Computed values

transition-state theory on r2SCAN+rVV10 with PBEsol's prefactor run on single H adatom on the Rh(110) surface (remark: this method missed its lab check on barriers; the slab's magnetism may be an artefact) finished: rate per path of hopping in the easiest direction (25 °C) = 2.4e+10 s⁻¹, rate per path of hopping in the easiest direction (100 °C) = 8.6e+10 s⁻¹, rate per path of hopping in the easiest direction (250 °C) = 3.8e+11 s⁻¹, rate per path of hopping in the easiest direction (400 °C) = 8.9e+11 s⁻¹
transition-state theory on r2SCAN+rVV10 run on a single Ir adatom on one layer of pseudomorphic Cu on Ir(111) (remark: not checked against measurements; it's partly embedded in the top layer; the added element's arrangement is assumed) finished: rate per path of hopping in the easiest direction (25 °C) = 35 s⁻¹, rate per path of hopping in the easiest direction (100 °C) = 6500 s⁻¹, rate per path of hopping in the easiest direction (250 °C) = 2.4e+06 s⁻¹, rate per path of hopping in the easiest direction (400 °C) = 6.6e+07 s⁻¹